Simulation summary

an N dangling bond bonded to three Ga in the Al$_{2}$SiO$_{5}$/GaN(0001) interfacial region (1.0 Å into the GaN from interface 2, the N face, (000-1), of GaN against Al2SiO5, total charge 0, reaction: N-H + H′2 → N-H′ + HH′) was studied in r2SCAN (remark: one path at one site in one model; not checked against measurements), where its forward barrier equals 2.15 eV, its reverse barrier equals 2.15 eV and its reaction energy (final less initial state) equals 0.00 eV.
Within r2SCAN+rVV10//rev-vdW-DF2, the surface reaction CH$_{3}$CHCH$_{2}$* → CH$_{3}$CHCH* + H* over η2-CuAl(001) (Al/Cu termination, b < c < a setting) (remark: not checked against measurements) is found to have a reaction energy (each species adsorbed separately) of 0.74 eV.
Within rev-vdW-DF2, an AbC CbA antiparallel heterostructure with MgCl$_{2}$ as the upper layer and HfS$_{2}$ as the lower layer (stacking listed bottom to top, anions in uppercase, layers strained to a common in-plane lattice constant) (remark: not checked against measurements) is found to have an energy relative to AbC AcB stacking of 54.13 meV per unit cell, an interlayer spacing between the facing atomic planes of 3.589 Å and an electrostatic potential step (vacuum above minus below) of 102.0 mV.
A C atom (in C8H26HfN4; bonded to 3 H and N; C-N 1.45 Å; one of 7 alike) of reacted Hf(NMe2)4 (turned into C8H26HfN4 (with H2 from the slab, on O)) on amorphous Ta$_{2}$O$_{5}$ surface at a coverage of 4.7 OH per nm² (coverage = 0.79/nm2) was studied in PBEsol ΔSCF on r2SCAN+rVV10 geometries (remark: not checked against measurements; one small patch, and a learned potential made the glass; the surface is metastable, as it has a lower form; other products may be lower), where its core-level C 1s binding-energy shift (relative to C bonded to 3 H and N in gaseous Hf(NMe2)4, a mean over 8 such atoms) equals -0.13 eV.
Pt on Zn's site in MgZnSe2 (P-4m2) (an ordered alloy) was studied in r2SCAN+rVV10 with HSE06 band edges (remark: such peaks were too low in GaN), where its emission peak if radiative (hole capture at charge -1) equals 1.01 eV.
Within harmonic transition-state theory on RPBE//rev-vdW-DF2, the reaction Al(CH3)2Cl* → Al(CH3)2* + Cl* on Al-terminated RuAl(100) precovered with 1.9 tmm per nm² (1.07 nm² cell, tmm: trimethylenemethane) (remark: the barrier may be too high, as the path starts above the reactants' lowest state; the program warned about an electronic state; may be too fast, as any rise to the separated fragments isn't counted) is found to have a log10 of the forward rate constant in s⁻¹ (200 °C) of 3.0, a log10 of the forward rate constant in s⁻¹ (300 °C) of 4.5, a log10 of the forward rate constant in s⁻¹ (400 °C) of 5.6 and a log10 of the reaction probability per collision from the gas (300 °C, if the layer doesn't block it) of -10.4.
Within r2SCAN, a Ga atom (bonded to 4 O; 3.25 Å from the defect) at interstitial H (charge -1; as H on metal; nearest metals Ga at 1.6 Å, In at 2.0 Å, Ga at 2.7 Å, In at 2.7 Å and Ga at 3.3 Å) in amorphous In-Ga oxide (In:Ga = 1:1) (remark: such values missed their lab check; a learned potential made the glass; usually not the lowest form at this charge) is found to have a quadrupole coupling C_Q of ⁷¹Ga of 18.9 MHz and a field-gradient asymmetry η of 0.28.
Within transition-state theory with Eckart tunneling on ωB97M-V//ωB97X-D3(BJ), the gas-phase ligand-exchange reaction ReCl$_{5}$ + SiH$_{2}$Cl$_{2}$ → ReHCl$_{4}$ + SiHCl$_{3}$ (remark: not checked against measurements; strong spin-orbit coupling is left out) is found to have a log10 of the reaction probability per collision (100 °C, high-pressure limit) of -13.0, a log10 of the reaction probability per collision (200 °C, high-pressure limit) of -11.4, a log10 of the reaction probability per collision (300 °C, high-pressure limit) of -10.4 and a log10 of the reaction probability per collision (400 °C, high-pressure limit) of -9.7.
An O atom (bonded to 4 In; 1.64 Å from the defect) at an O vacancy (charge +2; the missing O was bonded to 4 In; nearest metals In at 2.0 Å, In at 2.2 Å, In at 2.3 Å, In at 2.3 Å and Ga at 3.4 Å) in amorphous multicomponent oxide with In, Ga and Zn cations in a mole ratio of 10:1:1 was studied in r2SCAN (remark: such values missed their lab check; a learned potential made the glass), where its quadrupole coupling C_Q of ¹⁷O equals -2.64 MHz and its field-gradient asymmetry η equals 0.30.
Ir$_{Sn}$ in inverse spinel Zn$_{2}$SnO$_{4}$ (P4$_{1}$22) (each chemical potential set to the energy per atom of the pure element) was studied in r2SCAN with HSE06 band edges (remark: not checked against measurements), where its formation energy with Fermi level in mid gap equals 3.16 eV and its most stable charge with Fermi level in mid gap equals 1 e.
Within r2SCAN, the perfect screw dislocation in GaP (F-43m) (Burgers vector 1/2⟨110⟩, line along ⟨110⟩, lowest core structure found, dipole array with cores 19 Å apart) (remark: not checked against measurements; a split core, whose energy depends on the cell; the lowest core is split in two, so its energy depends on the cell) is found to have a core energy (core radius b) of 0.433 eV/Å and a line energy (core and elastic parts) of 0.868 eV/Å.
Within PBE0-D3(BJ)//ωB97X-D3(BJ) (ωB97X-V for some structures), the protonolysis reaction Mo(CH$_{3}$O)$_{2}$F$_{4}$(g) + CH$_{3}$OH(g) → Mo(CH$_{3}$O)$_{3}$F$_{3}$(g) + HF(g) (remark: the same calculation in ωB97M-V missed its lab check on transition metals' reaction enthalpies) is found to have a reaction enthalpy at 298 K of 1.5 kJ/mol.
Within optB86b-vdW on r2SCAN geometries, Re$_{Ti}$ in RuTi (Pm-3m) (chemical potentials bounded by the elemental phases or spontaneous vacancy formation, competing compounds not considered) (remark: not checked against measurements; may not be converged with the cell's size) is found to have a solution energy (Ru-rich, Re from bulk Re) of 0.87 eV and a solution energy (Ti-rich, Re from bulk Re) of 2.40 eV.
Within PW6B95-D3(BJ)//ωB97X-D3(BJ), the reactant complex of the gas-phase protolysis MoO2(acac)2 + HCl → MoO2(acac)Cl + Hacac (singlet; Hacac: acetylacetone (enol), acac: acetylacetonate) (remark: not checked against measurements) is found to have an enthalpy at 298 K relative to the separated reactants of -29.9 kJ/mol.
Within HSE06 on r2SCAN geometries, an O atom (bonded to 2 In and 1 Zn; 3.57 Å from the defect) at interstitial H (charge +1; as a hydroxyl; nearest metals In at 2.6 Å, In at 2.7 Å, In at 2.8 Å, In at 2.9 Å and In at 3.1 Å) in amorphous In-Zn-O with In:Zn = 5:1 (remark: such values missed their lab check; a learned potential made the glass) is found to have a quadrupole coupling C_Q of ¹⁷O of -2.52 MHz.
A surface Mo atom (bonded to 10 Mo, and to C of the adsorbate; level with the adsorbate-free surface's top heavy atom; one of 2 alike) beside intact adsorbed RuCp2 on bare Mo(110) slab (coverage = 0.89/nm2) was studied in PBEsol ΔSCF on r2SCAN+rVV10 geometries (remark: its lab check passed, but had no case like this; partly dissociated, with a bond stretched by over 18%), where its core-level Mo 3d5/2 binding energy (from the Fermi level, calibrated to one measured line) equals 227.72 eV and its core-level Mo 3d5/2 binding-energy shift (relative to the substrate's own line) equals -0.18 eV.
An In atom (bonded to 5 O; 3.33 Å from the defect) at an O vacancy (charge 0; the missing O was bonded to 2 In and 1 Ga; nearest metals Ga at 1.6 Å, In at 1.8 Å, In at 2.5 Å, In at 3.3 Å and In at 3.5 Å) in amorphous multicomponent oxide with In, Ga and Zn cations in a mole ratio of 4:1:1 was studied in LAK on r2SCAN geometries (remark: such values missed their lab check, which had only other elements; a learned potential made the glass), where its quadrupole coupling C_Q of ¹¹⁵In equals -239 MHz.
Within r2SCAN+rVV10, an O atom (bonded to 2 O) of intact adsorbed O3 on amine-functionalized monoclinic HfO$_{2}$(001) bearing 3.8 bridging NH$_{2}$ and 3.8 bridging OH groups per square nanometer (coverage = 0.95/nm2) (remark: the surface is metastable, as it has a lower form; at best metastable, as a reacted form is lower; a bond of the surface opens) is found to have a shortest bond length O-O of 1.41 Å, a longest bond length O-O of 1.44 Å and a height above the adsorbate-free surface's top heavy atom of 1.8 Å.
An O atom (bonded to 1 In and 2 Zn; to 1 Ga and 2 Zn without the defect; 2.16 Å from the defect) at an O vacancy holding one H (charge -1; as H on metal; the missing O was bonded to 1 Ga and 3 Zn; nearest metals Ga at 1.8 Å, Zn at 2.0 Å, Zn at 2.0 Å, Zn at 2.6 Å and In at 3.3 Å) in amorphous multicomponent oxide with In, Ga and Zn cations in a mole ratio of 1:3:6 was studied in LAK on r2SCAN geometries (remark: such values missed their lab check; a learned potential made the glass; it may ionize in a larger cell; metals trap two of the electrons, and in HSE06 such forms are almost never as stable as charge +1), where its quadrupole coupling C_Q of ¹⁷O equals 3.64 MHz.
acidic Si–O hydrolysis (cluster: Si(OSiH$_{3}$)F$_{2}$-OSiH$_{3}$, model for: SiO$_{2}$, etchant: aq. H$_{3}$O⁺) (1 extra explicit H2O, 1 M etchant, associative mechanism) was studied in ωB97M-V/SMD//B3LYP-D4 (remark: this method missed its lab check; in ωB97M-V/SMD it lies below a neighboring minimum, so is no barrier from that side; with so few waters the separated reactants lie too high, so the etchant seems too reactive), where its Gibbs energy of the first transition state relative to the separated reactants (Si-O forms, 25 °C) equals 83.2 kJ/mol.
the first transition state in the aqueous cleavage of the Si-N bond of Si(NH2)3-NH2 (a cluster model of silicon nitride) by HF2⁻ (4 further explicit waters, etchant at 1 mol/L, associative path; at this point: Si-F forms) was studied in B3LYP-D4/C-PCM, where its Si-N distance (bond to the leaving group) equals 1.845 Å, its magnitude of the imaginary frequency equals 158 cm-1, its Si-F distance (forming bond) equals 2.371 Å and its angle between the forming bond and the bond to the leaving group equals 76 degrees.
(0001)-oriented wurtzite Al$_{0.67}$Sc$_{0.33}$N between short-circuited titanium-terminated TiN(111) electrodes (8 cation planes thick, ordered alloy with zigzag chains of the rarer cation, rock-salt TiN strained to fit the film, single domain, with Y in place of all the outermost cations at its top interface, polarized toward the top interface) was studied in r2SCAN+rVV10 (remark: the same calculation in HSE06 missed its lab check; the electrode is strained by up to 5.6%; an interface reacted), where its electron barrier (interface that the polarization points away from) equals 0.75 eV, its electron barrier (interface that the polarization points toward) equals 1.05 eV, its hole barrier (interface that the polarization points away from) equals 2.62 eV and its hole barrier (interface that the polarization points toward) equals 2.31 eV.
Within DD-r2SCAN, the B$_{Ga}$–Fe$_{Ga}$ pair in GaN (overall spin moment 4 μB when the defect charge is +1, 5 μB when it is 0) (remark: may be a broken-symmetry spin state; such values missed their lab check) is found to have a vertical emission energy if radiative (electron capture at charge +1) of 2.03 eV and a vertical photoionization energy (hole release from charge +1) of 1.67 eV.
the reaction Ni(CH2CHCH2)(Cp)* + H* → Ni(CH2CHCH2)* + CpH* on Al-terminated Ni2Al3(10-11) was studied in optB88-vdW//rev-vdW-DF2 (remark: this method puts whole depositions too far uphill), where its reaction energy (each species adsorbed separately) equals -2.71 eV.
Interstitial P in Ge4Se3S (P-1) (an ordered alloy) was studied in DD-RSH-CAM (remark: a lower state may be missing; may be too deep; a charge may not be stable; a less sure level; this method missed its lab check), where its transition level above valence band (+1/0) equals 0.19 eV and its transition level below conduction band (+1/0) equals 1.22 eV.
Ti on Zr's site next to Y on Zr's site in monoclinic ZrO2 (P21/c) (in its lowest form at each charge) was studied in HSE06 (remark: the pair may not be bound; the supercell may bias an open shell's anisotropy; not checked against measurements), where its slope of the formation energy with tensile biaxial strain in the (001) plane (charge -2, Fermi level at the valence band top) equals -142 meV/% and its slope of the formation energy with tensile strain under uniaxial stress along [100] (charge -2, Fermi level at the valence band top) equals -93 meV/%.
the gas-phase ligand exchange TaH3Cp2 + Zn(C2H5)2 → TaH2(C2H5)Cp2 + ZnH(C2H5) was studied in transition-state theory with Eckart tunneling on PW6B95-D3(BJ)//ωB97X-D3(BJ) (remark: not checked against measurements; part of the path wasn't followed, so the barrier may be higher), where its log10 of the rate constant in cm³ molecule⁻¹ s⁻¹ (100 °C, high-pressure limit) equals -26.6, its log10 of the rate constant in cm³ molecule⁻¹ s⁻¹ (200 °C, high-pressure limit) equals -24.4, its log10 of the rate constant in cm³ molecule⁻¹ s⁻¹ (300 °C, high-pressure limit) equals -23.0 and its log10 of the rate constant in cm³ molecule⁻¹ s⁻¹ (400 °C, high-pressure limit) equals -21.9.
One impact of a neutral 50 eV Ar atom on bare TiN(100) (incident along the normal, aimed at a point 0.1 Å from the highest Ti atom, on a line that passes 0.10 Å from Ti 0.2 Å below the top and 0.10 Å from N 2.2 Å below the top, slab at 0 K) was studied in RPBE on r2SCAN geometries (remark: not checked against measurements; one trajectory, not a mean), where its lasting energy change (of the relaxed slab and whatever left it, at rest, over the untouched slab and the free projectile) equals 11.27 eV.
Within ωB97X-D3(BJ), gaseous Se(NHMe)(NEtMe)⁻ (doublet, in loosely held pieces, anion of: (ethylmethylamido)(methylamido)selenium) (remark: the ion is at best metastable) is found to have a zero-point energy of 4.367 eV.
Within ωB97M-V//ωB97X-D3(BJ), the gas-phase ligand-exchange reaction WO$_{2}$Cl$_{2}$ + Ga(CH$_{3}$)$_{3}$ → WO$_{2}$(CH$_{3}$)Cl + Ga(CH$_{3}$)$_{2}$Cl (remark: not checked against measurements; DFT didn't confirm the whole path; part of the path wasn't followed, so the barrier may be higher) is found to have a transition-state enthalpy at 298 K (relative to the separated reactants, singlet path) of -12.6 kJ/mol.
An N atom (bonded to 2 C) of intact adsorbed 1,2,4-triazole on hydroxylated anatase TiO$_{2}$(001) slab with 4.7 terminally bound OH per nm² of surface (coverage = 0.78/nm2) was studied in PBEsol ΔSCF on r2SCAN+rVV10 geometries (remark: not checked against measurements; the real surface's full reconstruction is left out), where its core-level N 1s binding-energy shift (relative to N bonded to 2 C in gaseous triazole) equals -0.41 eV.
The band of the antisymmetric Si-H stretch of SiH3 bonded to Si (2 modes per cell) at the reacting site after the step SiH3CH3(g) → SiH3* + CH3* (at the two atoms of one dimer (bare Si and bare Si)) on Si(001)-(2×1) surface terminated with hydrogen except at the reaction site (cell area 2.4 nm²) was studied in PBEsol (remark: the product may have lower forms), where its harmonic wavenumber (intensity-weighted mean) equals 2141 cm-1.